[r2SCAN] rubidium aluminum fluoride Rb2AlF5 (P4/mmm, no. 123): B/G = 1.66, longitudinal wave speed c_L = 4.02 km s⁻¹, shear wave velocity = 2.32 km s⁻¹, average sound velocity = 2.58 km s⁻¹, Θ_D = 293 K, glass limit of κ_lat = 0.70 W/m·K
[r2SCAN] MgTi2Ir2CuAl2 (P-4m2, no. 115) (remark: metallic, and in good metals electrons carry most of the heat): B/G = 2.41, longitudinal wave speed c_L = 5.52 km s⁻¹, shear wave velocity = 2.85 km s⁻¹, average sound velocity = 3.19 km s⁻¹, Θ_D = 390 K, glass limit of κ_lat = 1.1 W/m·K
[r²SCAN+rVV10] bismuth indium sulfide BiIn2S4 (P4/nnc, no. 126): B/G = 1.52, longitudinal wave speed c_L = 2.94 km s⁻¹, shear wave velocity = 1.74 km s⁻¹, average sound velocity = 1.93 km s⁻¹, Θ_D = 191 K, glass limit of κ_lat = 0.40 W/m·K
[r2SCAN] intermetallic YPtZn (P-62m, no. 189) (remark: metallic, and in good metals electrons carry most of the heat): B/G = 3.35, longitudinal wave speed c_L = 3.97 km s⁻¹, shear wave velocity = 1.83 km s⁻¹, average sound velocity = 2.06 km s⁻¹, Θ_D = 228 K, glass limit of κ_lat = 0.59 W/m·K
[r2SCAN] Sr2Ca3Mg3 (Immm) (remark: metallic, and in good metals electrons carry most of the heat): B/G = 1.80, longitudinal wave speed c_L = 4.01 km s⁻¹, shear wave velocity = 2.26 km s⁻¹, average sound velocity = 2.52 km s⁻¹, Θ_D = 225 K, glass limit of κ_lat = 0.43 W/m·K
[r2SCAN] intermetallic Ba8RhAu3 (C222, no. 21) (remark: metallic, and in good metals electrons carry most of the heat): B/G = 1.83, longitudinal wave speed c_L = 2.17 km s⁻¹, shear wave velocity = 1.22 km s⁻¹, average sound velocity = 1.36 km s⁻¹, Θ_D = 111 K, glass limit of κ_lat = 0.19 W/m·K
[r2SCAN] lanthanum gallium tin oxide La3Ga5SnO14 (P321, no. 150): B/G = 2.92, longitudinal wave speed c_L = 5.79 km s⁻¹, shear wave velocity = 2.81 km s⁻¹, average sound velocity = 3.16 km s⁻¹, Θ_D = 396 K, glass limit of κ_lat = 1.1 W/m·K
[r2SCAN] KZn2(HPO4)(PO4) (P-1, no. 2): B/G = 2.62, longitudinal wave speed c_L = 4.74 km s⁻¹, shear wave velocity = 2.38 km s⁻¹, average sound velocity = 2.67 km s⁻¹, Θ_D = 328 K, glass limit of κ_lat = 0.90 W/m·K
[r²SCAN+rVV10] cesium silver gold chloride Cs2AgAuCl6 (I4/mmm, no. 139): B/G = 1.95, longitudinal wave speed c_L = 2.93 km s⁻¹, shear wave velocity = 1.62 km s⁻¹, average sound velocity = 1.80 km s⁻¹, Θ_D = 176 K, glass limit of κ_lat = 0.37 W/m·K
[r2SCAN] intermetallic Ni3Rh (I4/mmm, no. 139) (remark: metallic, and in good metals electrons carry most of the heat): B/G = 2.17, longitudinal wave speed c_L = 6.00 km s⁻¹, shear wave velocity = 3.21 km s⁻¹, average sound velocity = 3.58 km s⁻¹, Θ_D = 472 K, glass limit of κ_lat = 1.4 W/m·K
[r²SCAN+rVV10] C11H11NOS2 (P-1): B/G = 2.21, longitudinal wave speed c_L = 3.67 km s⁻¹, shear wave velocity = 1.95 km s⁻¹, average sound velocity = 2.18 km s⁻¹, Θ_D = 300 K, glass limit of κ_lat = 0.90 W/m·K
[r2SCAN] intermetallic TiAu4Zn3 (P4/mmm, no. 123) (remark: metallic, and in good metals electrons carry most of the heat): B/G = 5.96, longitudinal wave speed c_L = 3.55 km s⁻¹, shear wave velocity = 1.31 km s⁻¹, average sound velocity = 1.49 km s⁻¹, Θ_D = 176 K, glass limit of κ_lat = 0.54 W/m·K
[r2SCAN] silver bismuth manganese sulfide Ag2BiMnS4 (Pmn21, no. 31) (remark: metallic, and in good metals electrons carry most of the heat): B/G = 5.60, longitudinal wave speed c_L = 3.30 km s⁻¹, shear wave velocity = 1.25 km s⁻¹, average sound velocity = 1.42 km s⁻¹, Θ_D = 146 K, glass limit of κ_lat = 0.39 W/m·K
[r2SCAN] intermetallic ScZr2Ru3 (P4/mmm, no. 123) (remark: metallic, and in good metals electrons carry most of the heat): B/G = 2.08, longitudinal wave speed c_L = 5.82 km s⁻¹, shear wave velocity = 3.15 km s⁻¹, average sound velocity = 3.52 km s⁻¹, Θ_D = 407 K, glass limit of κ_lat = 1.0 W/m·K
[r²SCAN+rVV10] barium silver gold antimonide Ba2AgAuSb2 (P-6m2, no. 187) (remark: metallic, and in good metals electrons carry most of the heat): B/G = 1.62, longitudinal wave speed c_L = 3.50 km s⁻¹, shear wave velocity = 2.04 km s⁻¹, average sound velocity = 2.26 km s⁻¹, Θ_D = 214 K, glass limit of κ_lat = 0.43 W/m·K
[r2SCAN] lanthanum zinc gallium germanide LaZn2GaGe (P4/nmm, no. 129) (remark: metallic, and in good metals electrons carry most of the heat): B/G = 1.74, longitudinal wave speed c_L = 4.53 km s⁻¹, shear wave velocity = 2.58 km s⁻¹, average sound velocity = 2.87 km s⁻¹, Θ_D = 318 K, glass limit of κ_lat = 0.74 W/m·K